Q: What does PBEsol+DMFT at 600 K with a fixed double counting give for Co2FeAl (Fm-3m)?
A: The magnetic-ion contribution to the states at the poorer edge of the DMFT gap (0 if there is no gap or a wide band sets it) is 0.00 % and the site-averaged persistent magnetic moment μ_Fe in DMFT is 2.57 μ_B.